Compound	Space group	Theory	Electronic band gap at the r2SCAN+SOC level [eV]
SrZnPoO	#186	r²SCAN+SOC	0.62